DFT results

formula & space group & case & method & remark & result \\
\hline
NbLaBa2O6 & C2/m, monoclinic & (010)-oriented surface, d_slab = 6.1 Å & PBEsol & - & theoretical Eg^dir 2.820 eV \\
AuCu3-type In3Y & Pm-3m, cubic & (111)-oriented surface, d_slab = 8.1 Å & PBE & - & surface formation energy 0.70 J/m² \\
Sb4Se3Te3 & Cm, monoclinic & nanosheet, 2 ML & LDA & doubtful & electron affinity χ 5.20 eV \\
beta-Sn3N4 & P6_3/m, hexagonal & (0001)-oriented surface, d_slab = 3.4 Å & RPBE & - & electron affinity χ 4.36 eV \\